First-principles data

formula, system, theory, remark, result
"HBr/Ti(0001), clean surface", "adsorbed as the whole molecule, 0.84 per square nanometre", r²SCAN+rVV10, "the slab's magnetism is unchecked; the slab's magnetism is probably much exaggerated; at best metastable, as a reacted form is lower in r2SCAN+rVV10; some Bader basins are ill defined", "total Bader charge summed over the adsorbate atoms, net of nuclear charge -0.08 e"
CH3N(C)CH3 adsorbed on Co(0001), -, rev-vdW-DF2, -, q_Bader(ads) -0.26 e; Δφ on adsorption at 0.85 nm² per adsorbate -1.21 eV; ω_max of the adsorbate (harmonic) 3024 cm^-1
CH2 adsorbed on Ir(111) precovered with 7.8 CH per nm², 1.03 nm² cell, rev-vdW-DF2, -, "q_Bader(ads) -0.20 e; work function change upon adsorption, ΔΦ -0.10 eV; ω_max of the adsorbate (harmonic) 3018 cm^-1"
CNH adsorbed on Ru(0001), -, rev-vdW-DF2, -, q_Bader(ads) -0.57 e; Δφ on adsorption at 1.02 nm² per adsorbate -0.17 eV; ω_max of the adsorbate (harmonic) 3328 cm^-1
"H2O adsorbed on GaAs(110), with one OH on each top Ga and one H on each top As", "coverage 0.74 per nm², intact", r²SCAN+rVV10, "the surface is metastable, as it has a lower form; at best metastable, as a reacted form is lower in r2SCAN+rVV10", "total Bader charge summed over the adsorbate atoms, net of nuclear charge -0.01 e; ΔE_vac on adsorption -0.17 eV"
Al(N(CH3)2)(C2H5) surface species on γ-TiAl(110) cut so that Al forms the outermost layer, -, rev-vdW-DF2, -, q_Bader(ads) -0.48 e; Δφ on adsorption at 1.37 nm² per adsorbate -0.35 eV; ω_max of the adsorbate (harmonic) 2983 cm^-1
CH adsorbed on Rh(111) precovered with 11.9 O per nm², 1.01 nm² cell, rev-vdW-DF2, -, "q_Bader(ads) -0.14 e; work function change upon adsorption, ΔΦ -0.34 eV; ω_max of the adsorbate (harmonic) 3011 cm^-1"
adsorbed NF3 on β-Si3N4(0001) terminated with 6.0 F plus 6.0 NH per nm², "adsorbed as the whole molecule, 0.67 per square nanometre", r²SCAN+rVV10, -, "total Bader charge summed over the adsorbate atoms, net of nuclear charge 0.00 e; ΔE_vac on adsorption -0.01 eV"
adsorbed Si2H6 on bare amorphous InGaZnO4, "adsorbed as the whole molecule, 0.86 per square nanometre", r²SCAN+rVV10, "one small patch, and a learned potential made the glass; at best metastable, as a reacted form is lower in r2SCAN+rVV10; some Bader basins are ill defined", "total Bader charge summed over the adsorbate atoms, net of nuclear charge 0.04 e"
SiIN(CH3)2 adsorbed on Si-terminated ZrSi2(021) (axes c < a < b), -, rev-vdW-DF2, -, q_Bader(ads) -0.15 e; Δφ on adsorption at 0.92 nm² per adsorbate -0.46 eV; ω_max of the adsorbate (harmonic) 2985 cm^-1
H2O adsorbate on TiN(111) with a mixed O/O-H termination (2:1) that completely fills the next-layer N sites, "adsorbed as the whole molecule, 1.08 per square nanometre", r²SCAN+rVV10, an idealized termination, "total Bader charge summed over the adsorbate atoms, net of nuclear charge 0.02 e; adsorption-induced work function change 0.49 eV"
Hf(NEtMe)4 adsorbed on amorphous SiO2 with 4.1 Si-CH3 per nm², "adsorbed as the whole molecule, 0.69 per square nanometre", r²SCAN+rVV10, "one small patch, and a learned potential made the glass", "total Bader charge summed over the adsorbate atoms, net of nuclear charge 0.03 e; ΔE_vac on adsorption 0.10 eV"
MoO2(HCl)(NH2) on β-Mo2N(001) with both Mo and N atoms in the terminating layer, -, rev-vdW-DF2, "a bond is so stretched that an adsorbate may be little more than its pieces; some starts fell apart, so it may be short-lived", q_Bader(ads) -1.03 e; Δφ on adsorption at 1.08 nm² per adsorbate 0.09 eV; ω_max of the adsorbate (harmonic) 3429 cm^-1
CH3CHCHC_ads on nickel (111), -, rev-vdW-DF2, -, q_Bader(ads) -0.46 e; Δφ on adsorption at 0.85 nm² per adsorbate -0.66 eV; ω_max of the adsorbate (harmonic) 3011 cm^-1
PO* on Si-terminated IrSi(011) (setting with b < a < c), -, rev-vdW-DF2, -, q_Bader(ads) -0.62 e; Δφ on adsorption at 1.57 nm² per adsorbate 0.14 eV; ω_max of the adsorbate (harmonic) 661 cm^-1
Ta(C2H4)(CH3)3Cl adsorbed on the Al-terminated Al3Ta(110) surface, -, rev-vdW-DF2, -, q_Bader(ads) -1.91 e; Δφ on adsorption at 1.4 nm² per adsorbate 0.21 eV; ω_max of the adsorbate (harmonic) 3083 cm^-1